Simulation summary

Within r2SCAN, MnCo<sub>2</sub>Pt<sub>3</sub> (Cmmm) is found to have a calculated band gap of 0.00 eV. Within r2SCAN, Sr<sub>15</sub>Ti<sub>16</sub>N<sub>32</sub> (P4mm) is found to have a calculated band gap of 0.00 eV. LuSnF7 (P21/c) was studied in DD-RSH-CAM with spin-orbit coupling, where its calculated band gap equals 11.75 eV. Rb<sub>4</sub>V<sub>2</sub>O<sub>7</sub> (C2/m) (start: HSE06) was studied in GW (G0W0@HSE06), where its calculated band gap equals 6.64 eV. Within HSE06, InSn<sub>2</sub>Bi (Pmmn) is found to have a calculated band gap of 0.00 eV. Within r2SCAN, Nb<sub>6</sub>AgBi (Cmcm) is found to have a calculated band gap of 0.00 eV. AgAu<sub>2</sub>Sc<sub>6</sub>Ga<sub>3</sub>O<sub>15</sub> (Cm) was studied in an optimally tuned hybrid with spin-orbit coupling, where its calculated band gap equals 3.74 eV. Within HSE06, Lu<sub>5</sub>Y<sub>6</sub>CuO<sub>18</sub> (Cm) is found to have a calculated band gap of 2.09 eV.